Calculations on DyO$_2$H$_2$Cl [#11] with r2SCAN, with a whole hole yield a full-core-hole (FCH) O 1s photoabsorption cross section at the lowest-energy peak of 1.273 Mb, an energy of the first absorption maximum at the oxygen K edge in the full-core-hole (FCH) approximation of 534.4 eV, a first-inflection energy of the oxygen K absorption edge with a full 1s core hole of 533.9 eV and a photon energy of the most intense O 1s NEXAFS resonance with a full core hole of 537.1 eV.